Within DFT (LDA), CaF2-type CoSi2 is found to have a density of states within about 0.2 eV of the Fermi energy of 0.333 states/eV per atom, an average Fermi velocity of 7.655 10⁵ m/s, a VRH shear modulus G of 75.58 GPa, an E_VRH of 201.9 GPa, a C11 of 274.7 GPa and a C12 of 169.3 GPa. In the lab, it shows a Young's modulus of 160 GPa, a C11 of 225 GPa (single crystal, 298 K, ultrasonic) and a C12 of 138 GPa (single crystal, 298 K, ultrasonic).
Ag3Au2InSn2 [Pm] (-0.8% [001] uniaxial strain) was studied in DFT-r2SCAN, where its density of states within about 0.2 eV of the Fermi energy equals 0.308 states/eV per atom, its energy relative to the unstrained structure equals 0.044 meV atom⁻¹ and its σ_uniaxial (tensile > 0) equals -0.151 GPa.
Within PBEsol+D3(BJ), a 2D form of Ag2Ga2SeSTe2 is found to have a density of states within about 0.2 eV of the Fermi energy of 0.328 states/eV per atom.
Within MS2, TaMo3As4 [P-6m2] (+2% [0001] uniaxial strain) is found to have a density of states within about 0.2 eV of the Fermi energy of 0.359 states/eV per atom.
Within DFT (LDA), L10 MnGa [P4/mmm] (at 3 GPa) is found to have a density of states within about 0.2 eV of the Fermi energy of 0.502 states/eV per atom, an average Fermi velocity of 4.915 10⁵ m/s, a spin polarization near E_F of -28.34 % and a largest local magnetic moment (spin contribution) of 2.414 μB.
Within DFT-PBE, LiOsPb2O6 [Fm-3m] is found to have a density of states within about 0.2 eV of the Fermi energy of 0.330 states/eV per atom.
TiMo7 [C2/m] was studied in DFT (LDA), where its density of states within about 0.2 eV of the Fermi energy equals 0.494 states/eV per atom.
Within DFT (LDA), Ti3Mn3InP [Amm2] is found to have a density of states within about 0.2 eV of the Fermi energy of 0.795 states/eV per atom, a spin polarization near E_F of -7.54 % and a largest local magnetic moment (spin contribution) of 0.316 μB.